According to r2SCAN+rVV10//rev-vdW-DF2, the reaction SiH2Cl* → SiHCl* + H* on Ru/Si-terminated CsCl-type RuSi(110) (remark: not checked against measurements) has a ΔrE for separately adsorbed species of 0.29 eV. According to harmonic transition-state theory on r2SCAN+rVV10//rev-vdW-DF2, HCOOH* dissociation to COOH* and H* on the Mo(110) surface at a Cp precoverage of 2.3 nm⁻² (cell cross-section 1.75 nm^2) (remark: the same calculation in rev-vdW-DF2 missed its lab check on clean surfaces' barriers) has a log10 of the forward rate constant in s⁻¹ at 200 °C of 10.8, a log10 of the forward rate constant in s⁻¹ at 300 °C of 11.2, a log10 of the forward rate constant in s⁻¹ at 400 °C of 11.5 and a lg(k_rev/s⁻¹) at 300 °C, site-normalised, unit coverages of 4.5. At the ωB97M-V/SMD//B3LYP-D4 level, the rupture of the Si–N bond of SiF3-N(SiH3)2 (a molecular model of silicon nitride) by the HF2⁻ anion together with the NH4⁺ cation in water (3 additional explicit water molecules, 1 M preassociated etchant, associative pathway) (remark: this method missed its lab check) shows a ΔG(TS4) vs. separated reactants (Si–N cleavage, 25 °C) of -50.8 kJ/mol and a Gibbs free energy of the product complex relative to the separated reactants at 25 °C of -71.5 kJ/mol. At the ωB97M-V/C-PCM//B3LYP-D4 level, the acidic hydrolysis of SiH3-F with H3O⁺ in aqueous solution (Si–F bond scission) (1 M etchant, 3 more waters treated explicitly, associative channel) (remark: this method missed its lab check; probably too high, as the hydronium must stay beside the bond) shows a Gibbs free energy barrier at 25 °C (largest rise from the reactants or any preceding minimum) of 73.6 kJ/mol and a log10(k_Eyring/s⁻¹) per bond at 25 °C with 1 mol/L etchant of -0.1. At the LAK ΔSCF on r2SCAN geometries level, an O atom (of a hydroxyl; neighbours Zn at 2.12 Å (which has 4 O), In at 2.25 Å (5 O), In at 2.40 Å (6 O); H at 0.970 Å; 0.97 Å from the defect) at interstitial H (charge +1; as a hydroxyl; nearest metals In at 2.8 Å, Zn at 2.9 Å, In at 3.0 Å, Zn at 3.0 Å and In at 3.1 Å) in InGaZnO4 (amorphous, low density, 5.24 g/cm³) (remark: a learned potential made the glass; includes a lasting rearrangement of the glass; without the cell's charged background, about 0.2 eV higher per unit of positive charge) shows an O 1s core-level shift (CLS) from the mean O binding energy in the pristine film of 0.78 eV. At the r2SCAN+rVV10 level, a single layer of In2S3 adopting an α-In2Se3-type lattice (at -2% biaxial strain, uniform polarization reversal at fixed lattice, starting with the fourfold metal below and sixfold above, s is the path length over all atoms) (remark: not checked against measurements) shows a height of the middle anion above the metals' mean at s = 5.31 Å of -0.36 Å. At the r²SCAN level, Al substituting for Ni at the Σ3 (112)[1-10] symmetric tilt grain boundary in CsCl-type NiAl (one antisite atom per 0.80 nm²) (remark: not checked against measurements) shows an energy of the solute at its most stable segregation site minus that on a substitutional site in bulk NiAl of -0.50 eV. At the r2SCAN+rVV10 level, (Zn, Hf)-codoped w-AlN with Zn on 8.33% and Hf on 8.33% of cation sites ((0001) film, εxx = εyy = +3%, single SQS cell (Al40Zn4Hf4N48)) shows a Q_Bader(Al), mean of 2.49 e, a Q_Bader(Zn), mean of 1.09 e, a Q_Bader(Hf), mean of 2.35 e and a Q_Bader(N), mean of -2.37 e. At the optB88-vdW//rev-vdW-DF2 level, the surface reaction Rh(CO)2_ads → Rh(CO)_ads + CO_ads over Rh(111) (remark: this method puts whole depositions too far uphill) shows a ΔrE for separately adsorbed species of 0.13 eV. According to r2SCAN+rVV10, ZnEt2 adsorbed on bare monoclinic HfO2(001) (adsorbed without dissociation, 0.95/nm²) (remark: not checked against measurements; the surface is metastable, as it has a lower form) has an electronic adsorption energy ΔE_ads, exothermic negative of -1.99 eV. According to scalar-relativistic r2SCAN, an isolated system of one neutral calcium atom and one neutral platinum atom (lowest state found, E_int/Vnn, with Vnn the nuclear repulsion energy) (remark: not checked against measurements; lacks spin-orbit coupling, which matters here) has a screening function at r = 1.6 Å of 0.000312, a screening function at r = 1.8 Å of -0.000111 and a screening function at r = 2 Å of -0.000319. According to r2SCAN+rVV10//rev-vdW-DF2, Ni(tmeda) adsorbed on Si-terminated NiSi2(111) (tmeda: tetramethylethylenediamine) (remark: the same calculation in rev-vdW-DF2 missed its lab check) has a formation energy referenced to solid Ni and gas-phase CH4, NH3 and H2 of 4.38 eV. According to RPBE at r2SCAN's lattice, a N self-interstitial paired with the H interstitial in w-aluminium nitride (q = 0, point group C1) has a length of the defect's H-N bond of 1.033 Å and a H···N distance from the defect H atom to the nearest acceptor it points toward of 2.126 Å. According to ωB97M-V//ωB97X-D3(BJ), the gas-phase dissociation GeEtCl3 → GeEtCl2 + Cl (remark: not checked against measurements) has a 0 K bond dissociation energy of 4.01 eV. At the r2SCAN+rVV10//rev-vdW-DF2 level, a SiI surface species on tetragonal MoSi2(110) with Mo and Si in the outermost layer (remark: the same calculation in rev-vdW-DF2 missed its lab check) shows a formation energy E_f with respect to gaseous SiH4, HI and H2 of -1.88 eV. At the r2SCAN + Boltzmann transport with a constant relaxation time level, YSi2 (P6/mmm) (r2SCAN structure) (remark: this method missed its lab check on Hall coefficients for a constant mean free path; the lattice has imaginary phonons at 295 K in one or more functionals; the mean Hall coefficient's sign depends on the scattering that is assumed) shows a low-field Hall coefficient R0 for H ∥ a at T = 295 K of -0.769 ×10⁻¹⁰ m³/C, an ordinary Hall resistivity per unit field ρH/B at 295 K for weak B along c (negative for electron-like conduction) of 0.462 ×10⁻¹⁰ m³/C and an ordinary ⟨RH⟩ (295 K, B → 0, orientation average) of -0.359 ×10⁻¹⁰ m³/C. According to GGA-PBEsol, the band of the Ge-Si stretch of SiH3 bonded to Ge (mixed with the motion of the slab's own bonds; one mode per cell) at the reacting site after the step SiH4(g) → SiH3* + H* (at two bonded surface atoms (bare Ge and bare Ge)) on Si(110) covered with hydrogen except at the reacting site (supercell cross-section 1.3 nm²) (remark: the product may have lower forms) has a harmonic vibrational wavenumber ν̃ of 333 cm-1. At the HSE06 on r2SCAN geometries level, InGaZnO4 (space group R3m) doped with 1.4×10²¹ cm⁻³ Ge on 11.1% of the In sites (crystal with separate Ga and Zn layers, neutral dopants in a periodic supercell, undoped r2SCAN lattice parameters, without SOC) (remark: not checked against measurements) shows a Fermi level position above the CBM (pristine host, same electron density, compensating jellium) of 1.374 eV. At the r²SCAN level, an O atom (bonded to 3 Ga; 3.52 Å from the defect) at interstitial H (charge +1; as a hydroxyl; nearest metals Ga at 2.5 Å, Ga at 2.5 Å, Zn at 2.5 Å, Zn at 2.5 Å and Ga at 2.6 Å) in amorphous gallium-zinc oxide (5:1 Ga:Zn) (remark: not checked against measurements; a learned potential made the glass; includes a lasting rearrangement of the glass; without the cell's charged background, about 0.2 eV higher per unit of positive charge; with the core hole its sign may differ) shows an O 1s BE shift (initial state only) vs. mean O BE of the defect-free film of -0.18 eV and an initial-state O 1s core-level binding energy shift relative to the same atom in the defect-free structure of 0.07 eV. At the TASK on r2SCAN+rVV10 geometries level, a shorted capacitor of wurtzite Al0.67Sc0.33N (0001) between Al(111) electrodes (8 cation planes thick, ordered alloy with zigzag chains of the rarer cation, fcc Al strained to fit the film, abrupt single-domain model, with 2/3 N added for each outermost cation at its top interface, polarized toward the top interface) (remark: the same calculation in HSE06 missed its lab check; an electrode reconstructed) shows an n-type SBH (polarization away from the interface) of 1.24 eV, a Φn (P pointing toward the interface) of 1.30 eV, a hole Schottky barrier height with polarization pointing away from the interface of 2.76 eV and a depth of the valence-band maximum below the electrode Fermi level (P toward the interface) of 2.70 eV. According to r2SCAN+rVV10, Cu(111) + 18.2 Br/nm² (adsorbed on the bare surface) (0.66 nm^2 surface supercell) (remark: a rebuilt layer, which a real surface needn't reach; from a provisional projection) has an average ICOHP of the intact Cu–Cu back bonds before surface modification, for a lifted surface Cu that binds 3 added Br of -0.92 eV and a mean ICOHP of unbroken backbonds to Cu after surface modification (lifted surface Cu bound to 3 of the added Br atoms) of -0.08 eV. According to scalar-relativistic r2SCAN, an isolated pair of neutral Ti and Ni atoms (lowest electronic state found, the interaction energy over the bare nuclei's repulsion) (remark: not checked against measurements) has a screening function at r = 0.5 Å of 0.0612, a screening function at r = 0.6 Å of 0.0372 and a screening function at r = 0.7 Å of 0.0235. At the rev-vdW-DF2//r2SCAN+rVV10 level, the reaction O(surface) + 1/2 S2(g) → S(surface) + 1/2 O2(g) on rearranged form of bare β-Ga2O3(010), after replacing 5.1 O per nm² by S (1.37 nm² cell) (remark: not checked against measurements) shows a mean reaction energy between zero coverage and this coverage of 0.70 eV. According to RPBE//rev-vdW-DF2, CCCCC adsorbed on Si-terminated Mo3Si(110) (remark: the same calculation in rev-vdW-DF2 missed its lab check) has a ΔE_form (ref. CH4(g) and H2(g)) of 10.11 eV.